Calculated properties

hexagonal La2O3 (P-3m1, #164), oxygen–silicon defect pair (O_i–Si_La), charge state -1, at the O site coordinated by 4 La at 2.37–2.45 Å; r2SCAN; 3-atom average of the O net atomic charge (Bader) at 3.9 Å from the defect center: -1.38 e; Bader effective charge of an individual La atom at a distance of 4.4 Å from the defect center: 2.11 e; Bader effective charge of an individual La atom at a distance of 4.6 Å from the defect center: 2.12 e; Bader effective charge of an individual La atom at a distance of 4.7 Å from the defect center: 2.12 e; Bader effective charge of an individual La atom at a distance of 4.9 Å from the defect center: 2.08 e; Bader effective charge of an individual O atom at a distance of 5.2 Å from the defect center: -1.35 e
non-crystalline In–Ga–Zn oxide with [In]:[Ga]:[Zn] = 1:3:6, O atom (bonded to 2 Ga and 1 Zn at 1.85 to 1.94 Å), undefected host, quenched structure no. 5; LAK on r2SCAN geometries (remark: such values missed their lab check; a learned potential made the glass); NQCC C_Q for ¹⁷O: -3.64 MHz
second intermediate in the aqueous cleavage of the Ga-O bond of the Ga2O3 model cluster Ga(OH)F(H2O)-OGa(OH)2(H2O) by H2O2 with no O-O bond scission, 3 further explicit waters, etchant at 1 mol/L, a path on which the metal first binds the new group; at this point: with the bond whole and a new group other than water on the metal; B3LYP-D4/C-PCM; Ga–O distance to the leaving group: 1.976 Å
reaction Mo((CH3)3CN)2Cl2* → Mo((CH3)3CN)Cl2* + (CH3)3CN* on Mo(110) precovered with 11.4 O per nm², slab area 1.75 × 10⁻¹⁴ cm² per cell; harmonic transition-state theory on RPBE//rev-vdW-DF2 (remark: the layer has a lower arrangement that the search missed; the layer rearranges into a higher form than its reference, and a lower one may exist; may be too fast, as any rise to the separated fragments isn't counted); log10 of the reactive sticking probability at 300 °C, assuming no blocking by the layer: -36.0
melt-quenched amorphous InGaZnO4 (quench rate 270 K/ps), metal atom (of those within 4 Å) whose 1s level changes most at interstitial H (charge +1); HSE06 on r2SCAN geometries (remark: such values missed their lab check; a learned potential made the glass; some sites include a lasting rearrangement of the glass); mean abs(C_Q) of ⁶⁷Zn for 13 sites with Zn as that atom: 34.4 MHz; minimum magnitude of the ⁶⁷Zn quadrupolar coupling constant C_Q over 13 sites where that atom is Zn: 16.6 MHz; greatest magnitude of C_Q = e²qQ/h for ⁶⁷Zn among 13 sites where the species is Zn: 53.1 MHz; 1σ dispersion in the magnitude of C_Q (e²qQ/h) for ⁶⁷Zn over 13 zinc sites: 12.2 MHz; mean ⁶⁷Zn abs(C_Q), 8 sites bonded to 4 O: 29.2 MHz
bare Ir(111), ordered monolayer of the carboxylic acid C12H24O2 (R-COOH → RCOO* + ½ H2, R = undecyl), 3.93 molecules per nm², 1 per cell; rev-vdW-DF2; n(gauche) for the tail bonds: 0 per cell; mean number of surface anchoring bonds: 2 per molecule; average distance from the adsorbate's O to the surface Ir atoms it is bonded to: 2.12 Å
parallel-aligned 2L GaS under interlayer sliding from AbbA-BccB to AbbA-CaaC stacking, 2 GPa out-of-plane compression, bottom-to-top site notation, anions capitalized; optB86b-vdW (remark: the same calculation in r2SCAN+rVV10 missed its lab check); shear DW width (FK model): 2.95 nm
zincblende InP (F-43m, #216), silicon–beryllium defect pair (Si_In–Be_In), charge 0, Cs symmetry, local vibrational mode: the 12th highest of 12 found about its light atoms, in a phonon gap; r2SCAN (remark: further local modes may be missing; the cell may be too small); fraction of the mode's kinetic energy localized on the defect's Si atom: 0.27; greater of the fractional contributions to the mode kinetic energy from the 2 P neighbours 2.32 Å away from the Si of the defect: 0.26; fraction of the mode's kinetic energy on a P atom 2.32 Å from the defect's Si atom (smaller fraction of 2 such atoms): 0.08; kinetic energy distribution (KED) fraction for one phosphorus atom 2.34 Å from the defect's silicon: 0.06; kinetic energy distribution (KED) fraction for one phosphorus atom 2.33 Å from the defect's silicon: 0.04; tilt of the defect Si atom's oscillation direction away from ⟨111⟩: 10 °
Ti5Si3 (P6_3/mcm, #193), sulfur interstitial defect, most favorable position, S 6-fold coordinated by Ti, with respect to S in gaseous S2; r2SCAN+rVV10 on rescaled r2SCAN geometries (remark: not checked against measurements); solution energy without ZPE correction: -3.97 eV; ZPE-corrected solution energy (ZPE from r2SCAN): -3.93 eV
hydrogen interstitial near the heterointerface of an amorphous La2O3 film on amorphous SiO2, host a-La2O3, depth from interface 2: 1.8 Å, bonded neighbors: 1 O at q = +1, 3 La at q = -1, Fermi level: VBM of a-La2O3, reservoir: H2 molecules; HISS (remark: one site in one model; not checked against measurements); defect formation energy in charge state -1: 3.39 eV
uncovered monoclinic ZrO2 (-111), etch step *ZrBr + HBr(g) → *ZrBr-Br + H (on 1 O), where Br is shared with Zr (HBr splitting its H-Br bond; once the site has reacted with 1 HBr), periodic surface cell, 1.33 nm² in area; rev-vdW-DF2//r2SCAN+rVV10 (remark: not checked against measurements); pre-reaction adsorption energy, negative for a bound state: -0.64 eV
solid V(iPr-amd)(C5Me5)Cl, P21/c molecular crystal with 4 formula units in the primitive unit cell; rev-vdW-DF2 (remark: this method missed its lab check on differences between like compounds; this functional's sublimation energies depend on the pseudopotentials); electronic sublimation energy (no vibrational corrections): 129.9 kJ mol⁻¹; sublimation enthalpy at 298 K, estimated as the static lattice energy magnitude minus 2RT: 124.9 kJ mol⁻¹; negative of the intermolecular contribution to the lattice energy (−U_inter): 136.1 kJ mol⁻¹; energy change upon gas-phase geometry optimization of a molecule extracted from the crystal: -6.2 kJ mol⁻¹
IrAl (Pm-3m), He trapped at a vacancy of Ir, He next to 8 Al and 6 Ir, including the vacancy's formation, He taken from He gas, removed Ir referred to the pure element; r2SCAN+rVV10 on rescaled r2SCAN geometries (remark: not checked against measurements; the real crystal is probably full of vacancies, unlike this ideal one); solution energy without ZPE correction: 2.30 eV; ZPE-corrected solution energy (ZPE from r2SCAN): 2.40 eV
h-BN-like GaN with 16.7% In substitution on the cation sublattice, layers constrained to be planar, pinned to the wurtzite polymorph's (0001) surface mesh, biaxial in-plane strain of -2%, cation disorder from a single Ga40In8N48 SQS; r2SCAN (remark: not checked against measurements); unit-cell edge length a: 3.179 Å; cell length c: 5.792 Å
(0001)-oriented β-Si3N4 with 6.0 NH2 and 6.0 NH surface species per nm², band of the Hf-N stretch of NH2 bonded to Hf (mixed with the motion of the slab's own bonds; the higher in wavenumber of 2 such; one mode per cell) at the reacting site before the step N-HfCl(NH2)2* + NH3 → N-Hf(NH2)3* + HCl (earlier: HfCl4 binds at N-H and loses Cl as HCl, then NH3 replaces the grafted group's Cl with NH2, releasing HCl (twice)), computational cell 1.5 nm² in area; PBEsol; ⟨d⟩ of the stretching bonds: 2.077 Å
non-crystalline In–Ga–Zn oxide with [In]:[Ga]:[Zn] = 2:3:1, O atom (bonded to 2 Ga and 1 Zn; 3.87 Å from the defect) at an O vacancy with one H 4.2 Å away (charge -1; as H on metal; the missing O was bonded to 2 In and 2 Ga; the metals nearest to the vacant site are In at 1.6 Å, Zn at 1.8 Å, Ga at 1.9 Å, Ga at 3.1 Å and Ga at 3.6 Å); LAK on r2SCAN geometries (remark: such values missed their lab check; a learned potential made the glass; it may ionize in a larger cell; metals trap two of the electrons, and in HSE06 such forms are almost never as stable as charge +1); NQCC C_Q for ¹⁷O: 5.90 MHz